Computed values

Calculations on the W(CO)3(N2)⁺ + CO dissociation channel of isolated W(CO)4(N2)⁺ with ωB97M-V//ωB97X-D3(BJ) (remark: not checked against measurements; far from the other functionals) yield an energy of dissociation at 0 K of 1.71 eV.
Calculations on the gas-phase dissociation Ga(CH2tBu)Cl2⁻ → Ga(CH2tBu)Cl + Cl⁻ with ωB97M-V//ωB97X-D3(BJ) (remark: not checked against measurements) yield an energy of dissociation at 0 K of 1.94 eV.
With ωB97M-V//ωB97X-D3(BJ), we obtain for the gas-phase dissociation VO(OiPr)3⁻ → VO(OiPr)2 + OiPr⁻ (remark: not checked against measurements) an energy of dissociation at 0 K of 3.51 eV.
Calculations on the dissociation of gaseous C2H5I⁺ into isomerized CH2ICH2⁺ and atomic H (parent molecule: iodoethane) with ωB97M-V//ωB97X-D3(BJ) (remark: not checked against measurements) yield an energy of dissociation at 0 K of 2.26 eV.